Q: What does r2SCAN give for 2H-AlAuO2 (space group P63/mmc) (at 600 K)?
A: The 50% quantile of the κ_L-weighted phonon frequency distribution is 113 cm⁻¹ and the 90% quantile of the κ_L-weighted phonon frequency distribution is 386 cm⁻¹.

Task: estimate the r2SCAN+rVV10 result for monoclinic AsSi (space group C2/m) (at 600 K).
Answer: 50% quantile of the κ_L-weighted phonon frequency distribution 60 cm⁻¹ and 90% quantile of the κ_L-weighted phonon frequency distribution 132 cm⁻¹

Task: estimate the r2SCAN+rVV10 result for Ag2CuTaTe4 (space group P-42m) (at 600 K).
Answer: 50% quantile of the κ_L-weighted phonon frequency distribution 18 cm⁻¹ and 90% quantile of the κ_L-weighted phonon frequency distribution 41 cm⁻¹

Task: estimate the r2SCAN result for MgP2O6 (space group C2/c) (at 600 K).
Answer: 50% quantile of the κ_L-weighted phonon frequency distribution 75 cm⁻¹ and 90% quantile of the κ_L-weighted phonon frequency distribution 512 cm⁻¹

Task: estimate the r2SCAN+U result for langasite-type Ba3Fe3O14Si2Ta (at 600 K).
Answer: 50% quantile of the κ_L-weighted phonon frequency distribution 44 cm⁻¹ and 90% quantile of the κ_L-weighted phonon frequency distribution 270 cm⁻¹

Q: What does r2SCAN+rVV10 give for Al2S2Se (space group I41md) (at 300 K)?
A: The 50% quantile of the κ_L-weighted phonon frequency distribution is 35 cm⁻¹ and the 90% quantile of the κ_L-weighted phonon frequency distribution is 204 cm⁻¹.

Task: estimate the r2SCAN result for NaSrP3O9 (space group P-1) (at 300 K).
Answer: 50% quantile of the κ_L-weighted phonon frequency distribution 56 cm⁻¹ and 90% quantile of the κ_L-weighted phonon frequency distribution 522 cm⁻¹

Q: What does r2SCAN give for B2Ba2O6Sr (space group R-3m) (at 300 K)?
A: The 50% quantile of the κ_L-weighted phonon frequency distribution is 50 cm⁻¹ and the 90% quantile of the κ_L-weighted phonon frequency distribution is 190 cm⁻¹.

Q: What does r2SCAN give for O8Te3Ti (space group Ia-3) (at 300 K)?
A: The 50% quantile of the κ_L-weighted phonon frequency distribution is 50 cm⁻¹ and the 90% quantile of the κ_L-weighted phonon frequency distribution is 323 cm⁻¹.

Q: What does r2SCAN give for ClHSr (space group P4/nmm) (at 300 K)?
A: The 50% quantile of the κ_L-weighted phonon frequency distribution is 82 cm⁻¹ and the 90% quantile of the κ_L-weighted phonon frequency distribution is 144 cm⁻¹.

Q: What does r2SCAN give for monoclinic BLi3N2 (at 300 K)?
A: The 50% quantile of the κ_L-weighted phonon frequency distribution is 83 cm⁻¹ and the 90% quantile of the κ_L-weighted phonon frequency distribution is 285 cm⁻¹.

Task: estimate the r2SCAN+rVV10 result for GeSnTe2 (space group Pm) (at 300 K).
Answer: 50% quantile of the κ_L-weighted phonon frequency distribution 48 cm⁻¹ and 90% quantile of the κ_L-weighted phonon frequency distribution 107 cm⁻¹